Cu on Pd's site in amorphous Pd80Si20, mean over sites by RPBE on r²SCAN geometries (remark: not checked against measurements; a learned potential made the glass; sites were chosen for an easy hop of the host's atom) -> barrier to jump into a neighbouring Pd vacancy 0.28 eV
Hg on Pd's site in amorphous Pd78Cu6Si16, mean over sites by r2SCAN meta-GGA (remark: not checked against measurements; a learned potential made the glass; only 2 sites gave a value; sites were chosen for an easy hop of the host's atom) -> barrier to jump into a neighbouring Pd vacancy 0.24 eV